Calculated properties

Compound; Symmetry; Case; Theory; Calculated smallest valence-to-conduction band gap at the same k-point [eV]
Ba₃In₂O₆; #139; -; HSE; 2.834
Sn₂ZrSe₆; #148; -; HSE06+D3(BJ); 1.015
CuAl₃P₂Se₂; #115; -; M06-SX; 2.126
LaBrClI; #6; +2.25% shear strain between [100] and [010]; DSH; 4.761